DFT results

PET-OMAD-S (machine-learned potential) predicts that rhombohedral Ni3C ((10-10)-plane biaxial strain: -1%) has an energy relative to the unstrained cell of 1.579 meV/atom and a mean in-plane stress, positive in tension of -2.653 GPa. PBEsol gives Sn2GeSi (R3m) (+1.5% biaxial strain in the (0001) plane) an energy relative to the unstrained cell of 4.460 meV/atom and a mean in-plane stress, positive in tension of 1.812 GPa.